| compound | case | method | remark | bond length d(O-Ga) [Å] | bond length d(O-In) [Å] | r(O_surf–Al_ads) [Å] |
|---|---|---|---|---|---|---|
| a-InGaZnO4 (6.9 OH/nm²) | surface O atom (bonded to Ga and In, and to Al of the adsorbate; 1.2 Å below the adsorbate-free surface's top heavy atom) beside the adsorbed product of the step O-AlMe2* + H2O → O-AlMe(OH)* + CH4 (earlier: AlMe3 monomer binds at O-H and loses Me as CH4), 0.86 nm⁻² coverage | r2SCAN+rVV10 | one small patch, and a learned potential made the glass; the surface is metastable, as it has a lower form; the product may have lower forms | 1.82 | 2.12 | 1.81 |